Simulation summary

Measurements on As2O5 (phase not stated) find a density of 4.32 g/cm³ (described as amorphous powder).
Task: estimate the DFT-PBEsol result for As2O5 (Fdd2).
Answer: lattice constant a 8.616 Å, lattice constant b 17.75 Å, lattice constant c 5.667 Å, density 3.524 g/cm³, mean distance to the nearest neighbour 1.683 Å and shortest distance from As to its first shell of neighbours 1.624 Å

Q: What does DFT-PBEsol give for the barium lead zirconium oxide BaPbZr2O6 (P4/mmm) (under uniaxial strain of -1.5% in the [110] direction)?
A: The lattice constant a is 4.150 Å, the lattice constant c is 8.350 Å, the density is 7.195 g/cm³, the mean distance to the nearest neighbour is 2.241 Å, the shortest distance from Pb to its first shell of neighbours is 2.903 Å and the longest distance from Pb to its first shell of neighbours is 2.966 Å.

Task: estimate the PBE+D3(BJ) result for the palladium tantalum niobium sulfide PdTaNbS6 (Cm).
Answer: lattice constant a 11.56 Å, lattice constant b 3.240 Å, lattice constant c 9.820 Å, density 5.696 g/cm³, mean distance to the nearest neighbour 2.399 Å and β of the conventional cell 114.8 °

Task: estimate the DFT-PBE result for the strontium titanium tin oxide Sr2TiSnO6 (I4/m) ((001) biaxial strain, ε = +1.2%).
Answer: lattice constant a 5.718 Å, lattice constant c 8.039 Å, density 5.533 g/cm³, mean distance to the nearest neighbour 2.123 Å, shortest distance from Sn to its first shell of neighbours 2.059 Å and longest distance from Sn to its first shell of neighbours 2.088 Å

Q: What does DFT-PBE give for the vanadium nickel germanide VNiGe (Pnma)?
A: The lattice constant a is 6.090 Å, the lattice constant b is 3.633 Å and the lattice constant c is 7.108 Å.

Task: estimate the PBE+D3(BJ) result for the hafnium tin chloride HfSnCl8 (P2) (under uniaxial strain of -4.5% in the [100] direction).
Answer: lattice constant a 5.910 Å, lattice constant b 7.554 Å, lattice constant c 6.206 Å, density 3.594 g/cm³, mean distance to the nearest neighbour 2.381 Å and shortest distance from Hf to its first shell of neighbours 2.316 Å

Task: estimate the DFT-r2SCAN result for B3P2As (Imm2).
Answer: lattice constant a 3.263 Å, lattice constant b 9.788 Å, lattice constant c 4.617 Å, density 3.813 g/cm³ and mean distance to the nearest neighbour 1.973 Å

Task: estimate the DFT-PBE result for Ti4CN3 (Cmmm) (+1.6% uniaxial strain along [001]).
Answer: lattice constant a 6.014 Å, lattice constant b 8.524 Å, lattice constant c 3.065 Å, density 5.189 g/cm³, mean distance to the nearest neighbour 2.126 Å and shortest distance from C to its first shell of neighbours 2.112 Å